Calculated properties

Crystal, Space group, Case, Theory, Remark, Result
ScTe, P63/mmc, "(11-20) surface, 6.1 Å film", HISS, doubtful: it includes the strain energy of another functional's geometry, surface energy σ 0.68 J/m²
InTi3N(100) surface, "C2/m, No. 12", film thickness 13.3 Å, hybrid DFT (HSE06), -, DOS near EF (about ±0.2 eV) 0.545 states/eV per atom
Nb2PdS2Se4, "C2/m, No. 12", -, hybrid DFT (HSE06), -, computed bandgap energy 0.00 eV
ZrHf2C3, "I4/mmm, No. 139", -, OFR2, -, computed bandgap energy 0.00 eV
Sc3PdNi2, P4/mmm, "Fe substituting for Ni, 1 in 8", AM05, -, DOS near EF (about ±0.4 eV) 0.687 states/eV per atom
Zn4Sn3MgO8, "Pm, No. 6", "S_O (site 8 of 8), sublattice concentration 1/16", HSE06+D3(BJ), -, substitution energy E_sub 2.75 eV
ZnCdSSe(100) surface, "Pmn21, No. 31", film thickness 8.1 Å, HISS, doubtful: it includes the strain energy of another functional's geometry, surface energy σ 0.38 J/m²
Al2AgMgSr(010) surface, "Imm2, No. 44", film thickness 4.5 Å, AM05, -, DOS near EF (about ±0.2 eV) 0.563 states/eV per atom
VZnLa2O6(11-20) surface, "R-3, No. 148", film thickness 5.6 Å, r²SCAN+D3(BJ), doubtful: the result may have an error that comes from the set-up or the analysis, largest single-site spin moment (m_max) 0.755 Bohr magnetons
VTaGe(010) surface, "Pnma, No. 62", film thickness 3.4 Å, HISS, -, work function 4.06 eV
Ni7Ir3, "C2/m, No. 12", -, SevenNet-l3i5 (machine-learned potential), without LO-TO splitting, highest phonon wavenumber at q = 0 (without LO–TO splitting) 273 cm^-1
Mo2WNb3(010) surface, "Cm, No. 8", film thickness 9.6 Å, BEEF-vdW, doubtful: it includes the strain energy of another functional's geometry, surface energy σ 3.25 J/m²
SnYLa2N, "P2/m, No. 10", "Zr_Y, sublattice concentration 1/6", DFT (r2SCAN), -, a-axis lattice constant 4.737 Å; length of lattice vector b 5.147 Å; c-axis lattice parameter 5.146 Å; average distance from the dopant site to its 2 nearest neighbors 2.241 Å; per-atom volume change ΔV/V0 -0.534 %
SnNaF2Cl, "P21/m, No. 11", -, DFT (PBEsol), doubtful, effective mass of electrons 0.80 m_0
MnPd2Ga, -, "(100) film, about 8 Å thick ({110} on the underlying tetragonal axes), with Al for the outermost Ga", hybrid DFT (HSE06), doubtful, DOS near EF (about ±0.2 eV) 0.309 states/eV per atom; spin polarization ratio near the Fermi energy -6.51 %
NiRh3Ru4(11-20) surface, "P-6m2, No. 187", film thickness 5.4 Å, r²SCAN+rVV10, -, magnetic moment per atom 0.51 μB per atom
InAgAuY, "F-43m, No. 216", -, DFT (PBEsol), -, average volume per atom 20.3 A^3/atom
RhTa(101) surface, "P4/mmm, No. 123", film thickness 4.6 Å, DFT (LDA), -, work function 4.99 eV
Zn2PBr, P-4m2, "S substituting for Br, 1 in 8", DFT (r2SCAN), -, a-axis lattice constant 3.993 Å; c-axis lattice parameter 5.696 Å; average distance from the dopant site to its 4 nearest neighbors 2.347 Å; per-atom volume change ΔV/V0 -2.255 %
Ga3P2As, "R3, No. 146", "Sb_As (site 1 of 2), sublattice concentration 1/4", hybrid DFT (HSE06), -, computed max. energy gap near EF 1.619 eV; computed E_LUMO − E_HOMO 1.619 eV
lithium hexachloroiridate(IV), "R-3, No. 148", "freestanding sheet, 2 layers thick", optB86b-vdW, doubtful: the smearing may have much effect on the result, largest single-site spin moment (m_max) 0.597 Bohr magnetons
Hf6SnC, R-3, -, DFT (PBEsol), -, DOS near EF (about ±0.2 eV) 0.745 states/eV per atom; Voigt–Reuss–Hill shear modulus 61.98 GPa; Hill-averaged Young's modulus 159.9 GPa; elastic stiffness c11 202.8 GPa; elastic stiffness c12 74.49 GPa; elastic stiffness c13 89.47 GPa
Sr2SO5, "C2, No. 5", -, SevenNet-0 (machine-learned potential), -, elastic-constant Debye temperature TD 290.0 K
GaIn7P4As4, "R3m, No. 160", "V_P⁰ (site 1 of 4), 48-atom cell, μi = μi(pure element)", DFT (PBEsol), -, formation enthalpy 2.54 eV